r2SCAN meta-GGA predicts that the (010) face of monoclinic Ca3Sc2HfAs6 (C2/m) (11.8 Å slab) has an electron affinity χ of 3.51 eV. SOGGA predicts that the (001) face of tetragonal ThPt2 (I4/mmm) (21.5 Å slab) has a surface energy per unit area of 1.24 J m-2. r2SCAN meta-GGA gives monoclinic YAgSnPbS4 (P2/m) a compression modulus of 67 GPa. MS0 gives a Mg substitutional on Tl (site 1 of 2) in rhombohedral RbScTl2I6 (R3) (1 of 6 replaced) a total spin magnetic moment of the cell of 1 μ_B and a maximum atom-resolved spin moment of 0.571 μ_B. GGA-PBEsol gives a (0001) film of CoCu4 (about 10 Å thick ({111} on the underlying cubic axes)) a net magnetization of 0.29 Bohr magnetons per atom. PBEsol+D3 predicts that P substituting for O (2-fold site) in RbIO3 (Pmn21) (1 in 24) has a total spin magnetic moment of the cell of 1 μ_B and a maximum atom-resolved spin moment of 0.749 μ_B. GGA-PBEsol gives tetragonal Mg12In3Ga (P4/mmm) a N(E) within ~0.4 eV of EF of 0.411 states/eV per atom. GGA-PBEsol gives a Si substitutional on Ga (site 3 of 4) in trigonal In4Ga4P3As5 (P3m1) (1 of 12 replaced) (remark: doubtful) a substitution energy E_sub of 1.15 eV.